Relaxed structures from a DFT study of interstitial Fe in Al8SbAs7 (F-43m)

They can include metastable forms and reference structures, such as a clean host or a free molecule. Learned potentials proposed many of the starting structures, and made any amorphous part.

A periodic cell (Al32As28FeSb4, charge +1, net moment 3 μB), relaxed in DD-RSH-CAM:
65
Lattice="0 11.485 0 -11.485 0 0 0 0 11.485" pbc="T T T"
Al -4.31 1.437 1.417
Al -1.427 4.311 1.405
Al -10.065 7.189 1.417
Al -7.174 10.048 1.402
Al -10.009 1.503 1.473
Al -7.26 4.268 1.485
Al -4.268 7.254 1.471
Al -1.501 9.999 1.482
As -2.842 5.78 2.823
As -8.658 11.439 2.827
As -2.874 0.021 2.851
As -5.746 2.886 2.86
As -0.011 2.882 2.86
As -8.625 5.77 2.855
As -5.754 8.632 2.864
As -0.005 8.622 2.857
Al -7.325 1.457 4.154
Al -9.995 4.268 4.223
Al -4.269 4.394 4.241
Al -1.491 7.256 4.25
Al -4.248 10.016 4.225
Al -1.444 1.438 4.289
Al -7.196 7.194 4.287
Al -10.084 10.047 4.312
Sb -5.752 0.025 5.739
As -0.011 0.02 5.73
Fe -5.754 2.849 5.72
As -8.618 2.88 5.733
As -2.894 2.879 5.729
Sb -0.007 5.74 5.732
As -5.748 5.772 5.725
As -8.619 8.629 5.726
As -2.886 8.633 5.733
Al -10.067 1.434 7.174
Al -1.513 4.268 7.236
Al -7.237 4.394 7.208
Al -10.008 7.25 7.217
Al -4.309 7.194 7.173
Al -7.261 10.009 7.239
Al -1.419 10.045 7.153
Al -4.163 1.436 7.318
As -8.631 0.019 8.608
As -5.752 2.874 8.583
As -0.008 2.883 8.597
As -8.654 5.769 8.636
As -2.877 5.772 8.603
As -5.747 8.63 8.597
As -0.008 8.619 8.602
As -2.832 11.43 8.653
Al -7.195 1.435 10.041
Al -1.487 1.507 9.996
Al -4.248 4.267 9.966
Al -1.436 7.187 10.045
Al -7.234 7.252 9.989
Al -10.002 9.997 9.983
Al -10.079 4.309 10.056
Al -4.333 10.044 10.065
As -5.751 0.02 11.473
Sb -0.005 0.005 11.476
As -8.621 2.881 11.468
As -2.884 2.884 11.472
Sb -5.748 5.739 11.471
As -0.007 5.757 11.473
As -8.62 8.621 11.474
As -2.876 8.621 11.47

A periodic cell (Al32As28FeSb4, charge +1, atomic moments summing to 2.9 μB), relaxed in r2SCAN:
65
Lattice="0 11.485 0 -11.485 0 0 0 0 11.485" pbc="T T T"
Al -4.31 1.439 1.416
Al -1.432 4.312 1.409
Al -10.067 7.189 1.414
Al -7.172 10.048 1.403
Al -10.002 1.511 1.48
Al -7.265 4.265 1.49
Al -4.264 7.253 1.479
Al -1.504 9.997 1.485
As -2.874 0.025 2.849
As -2.854 5.768 2.837
As -8.652 11.441 2.832
As -5.746 2.885 2.865
As -0.012 2.885 2.861
As -8.626 5.773 2.853
As -5.753 8.633 2.869
As -0.007 8.621 2.859
Al -7.326 1.478 4.153
Al -9.988 4.265 4.218
Al -1.497 7.254 4.248
Al -4.246 10.023 4.224
Al -1.44 1.437 4.288
Al -4.285 4.375 4.261
Al -7.195 7.192 4.288
Al -10.082 10.048 4.313
Sb -5.752 0.046 5.742
As -0.011 0.02 5.731
Fe -5.758 2.823 5.717
As -8.613 2.879 5.734
As -2.893 2.876 5.726
Sb -0.005 5.736 5.733
As -5.75 5.765 5.724
As -8.616 8.63 5.726
As -2.892 8.634 5.732
Al -10.067 1.436 7.174
Al -1.519 4.265 7.241
Al -7.22 4.377 7.193
Al -9.999 7.25 7.221
Al -4.311 7.191 7.171
Al -7.264 10.014 7.24
Al -1.422 10.045 7.151
Al -4.162 1.465 7.317
As -8.632 0.023 8.608
As -5.755 2.872 8.582
As -0.009 2.883 8.596
As -8.642 5.759 8.627
As -2.875 5.777 8.605
As -5.747 8.631 8.592
As -0.007 8.62 8.601
As -2.84 11.434 8.643
Al -7.195 1.435 10.043
Al -1.493 1.511 9.989
Al -4.242 4.264 9.959
Al -1.434 7.189 10.048
Al -7.236 7.251 9.982
Al -9.998 9.995 9.979
Al -10.075 4.31 10.052
Al -4.334 10.045 10.063
As -5.751 0.02 11.473
Sb -0.003 0.006 11.476
As -8.62 2.882 11.468
As -2.885 2.886 11.471
Sb -5.747 5.735 11.471
As -0.008 5.753 11.473
As -8.619 8.62 11.473
As -2.878 8.621 11.472
